Calculated properties

delta′-NbN, +1.5% uniaxial deformation along [1-100] / r²SCAN / lowest optical-branch frequency at the BZ center (negative for an imaginary mode) 166.0 cm^-1
V6MoRh [Cmmm] / HSE / electronic density of states near the Fermi level (within about 0.2 eV) 0.609 states/eV per atom
Cu5 Ru1 [Cmmm, #65] / GGA-PBEsol / lowest optical-branch frequency at the BZ center (negative for an imaginary mode) 146.3 cm^-1
Au2 Ba2 Sn1 [Immm, #71], (100) biaxial strain, ε∥ = +3%, ε⊥ = 0 / r²SCAN / avg. NN distance rNN 3.191 angstrom / minimum distance from Ba to its nearest neighbors 3.479 angstrom / distance from Ba to its farthest first-shell neighbor 4.259 angstrom
Ni1 Ru1 Ta1 Zn1 [F-43m, #216] / LAK / electronic density of states near the Fermi level (within about 0.2 eV) 0.719 states/eV per atom / mean carrier speed at the Fermi energy 3.524 10⁵ m/s
TiMoN [P31m] / PET-OMat-S (machine-learned potential) / cell volume per atom 12.2 Å³/atom
Cd4Bi2O [I4/mmm] / HSE / cell volume per atom 23.9 Å³/atom
F8 In1 Pd2 [C2/m, #12], -1% uniaxial deformation along [010] / HISS / electronic density of states near the Fermi level (within about 0.4 eV) 0.108 states/eV per atom / E(ε) − E(0) 0.625 meV/atom / uniaxial stress (tension positive) -1.440 GPa
As1 La1 S1 Sr1 [R3m, #160] / r²SCAN / electron band mass 0.37 m_e
Ni1 Ta2 W3 [R-3m, #166] / MACE-MPA-0 (machine-learned potential) (remark: without LO-TO splitting) / highest-frequency Γ mode without LO–TO splitting 220 cm^-1
P4 V1 [C2/c, #15], under biaxial strain of -1.6% in the (100) plane / HSE / calculated VBM–CBM gap 0.00 eV
Cu1 Ge1 Zn2 [P6_3/mmc, #194] / GGA-PBEsol / cell volume per atom 14.9 Å³/atom
stannite-type Cu2ZnSnS4, +0.75% uniaxial deformation along [100] / N12 / lowest optical-branch frequency at the BZ center (negative for an imaginary mode) 78.34 cm^-1
chalcopyrite MgSiAs2, pressurized to 1 GPa / GGA-PBEsol / lowest optical-branch frequency at the BZ center (negative for an imaginary mode) 68.29 cm^-1
Cu3SbTe4 [I-42m] / MACE-MPA-0 (machine-learned potential) / formation energy per atom -0.08 eV per atom
Rb2TlNO4 [Imm2] / GGA-PBEsol (remark: doubtful) / harmonic mean of the directional hole effective masses 2.175 m_e
Pb1 Si1 Sn2 [C2, #5] / r²SCAN / calculated VBM–CBM gap 0.00 eV
Be1 Ca1 H1 P1 [P3m1, #156] / GGA-PBEsol (remark: without LO-TO splitting) / highest-frequency Γ mode without LO–TO splitting 1389 cm^-1
B1 Ga4 P4 Sb1 [R3m, #160], pressurized to 12 GPa / GGA-PBEsol / lowest optical-branch frequency at the BZ center (negative for an imaginary mode) 26.74 cm^-1
Ag1 Au1 Se2 Sr2 Te4 Y2 [Amm2, #38] / r2SCAN+D3(BJ)-ATM / electron band mass 0.64 m_e
Mn1 Te1 [Cmc2_1, #36], uniaxial ε_[100] = +2.4%, ε⊥ = 0 / r²SCAN / magnetic moment 0.00 μB per atom
Co1 Ir1 Mo2 Ru2 Si6 [Fmm2, #42], under +3.6% shear between [010] and [001] / GGA-PBEsol (remark: without LO-TO splitting) / highest-frequency Γ mode without LO–TO splitting 380 cm^-1
C2 Ga2 Mo3 V1 [P3m1, #156] / r²SCAN / cell volume per atom 12.8 Å³/atom
Ti2S [P63/mmc], on the lattice of Zr2S / HSE / calculated VBM–CBM gap 0.00 eV [lab value: unstrained Ti2S (Pnnm): band gap 0 eV (metallic, no gap)]
As3 Be1 Cd1 Sb1 Sn2 [Cm, #8], under biaxial strain of -3.6% in the (001) plane / HSE (remark: doubtful: the gap is so narrow that the bands may be crossed or inverted) / calculated VBM–CBM gap 0.12 eV
Cd1 Se1 [Fm-3m, #225], under biaxial strain of +1% in the (001) plane / r²SCAN (remark: without LO-TO splitting) / highest-frequency Γ mode without LO–TO splitting 104 cm^-1 [lab value: unstrained Cd1 Se1 (wurtzite, P63mc): zone-centre TO phonon 172 cm⁻¹ (single crystal, E1)]
RbTlPb2Cl6 [R3] / GGA-PBEsol / lowest optical-branch frequency at the BZ center (negative for an imaginary mode) 38.72 cm^-1 / mean electronic dielectric constant ε∞ 3.923 / mean long-wavelength refractive index 1.981
Ga1 I4 Na3 [I4/mmm, #139] / GGA-PBEsol / harmonic mean of the directional hole effective masses 0.307 m_e / GH 9.16 GPa / polycrystalline Young's modulus (Hill) 23.49 GPa / elastic stiffness c11 41.35 GPa / elastic stiffness c12 6.26 GPa / elastic stiffness c13 6.64 GPa
In1 La1 O3 [P6_3/mmc, #194] / GGA-PBEsol (remark: without LO-TO splitting) / highest-frequency Γ mode without LO–TO splitting 618 cm^-1
Ge3 P4 [Fd-3m, #227] / GGA-PBEsol / electronic density of states near the Fermi level (within about 0.4 eV) 0.485 states/eV per atom
K2H2S [I4/mmm] / DSH / calculated lowest direct bandgap 6.219 eV
Gd3Rb2TlS6 [C2/m] / B1WC / calculated VBM–CBM gap 2.83 eV